Simulation summary

formula & symmetry & functional & result \\
\hline
Li$_2$ScAsSe$_4$ & P2/m & HSE06 & calculated least direct gap 2.16 eV; calculated band gap with spin-orbit coupling 1.63 eV \\
SrCaAs2 & P-62m & HSE06 & calculated least direct gap 1.51 eV; calculated band gap with spin-orbit coupling 0.59 eV \\
Ra$_2$BiAmO$_6$ & C2/m & r2SCAN & calculated least direct gap 0.99 eV; calculated band gap with spin-orbit coupling 0.91 eV \\
Rb$_2$CuAuF$_8$ & Immm & HSE06 & calculated least direct gap 3.34 eV; calculated band gap with spin-orbit coupling 2.98 eV; calculated least direct gap with spin-orbit coupling 3.04 eV \\
FeH$_2$P$_2$O$_7$ & C2/c & HSE06 & calculated least direct gap 4.33 eV \\
LiMn2Cl6 & P1 & HSE06 & calculated least direct gap 1.66 eV \\
SrSn$_3$Se$_4$ & Cmmm & HSE06 & calculated least direct gap 0.06 eV; calculated band gap with spin-orbit coupling 0.00 eV \\
ZnCr2VO6 & P1 & r²SCAN+U & calculated least direct gap 1.01 eV \\